Formula & System & Method & Remark & Hg self-force constant along the softest principal axis [eV/Å²] & Intermediate principal value of the onsite force-constant tensor Φ$_{ii}$ of the mercury atom [eV/Å²] & Largest eigenvalue of the on-site force-constant matrix of Hg [eV/Å²] \\
\hline
GaN & mercury replacing gallium, defect charge of -1 & HSE & from a small supercell, whose images affect the defect strongly & 10.3 & 10.3 & 11.5 \\